Compound	Symmetry	Method	Total magnetic moment per atom [Bohr magnetons per atom]
RbLa4As2Te3	P63/mmc	r²SCAN	0.00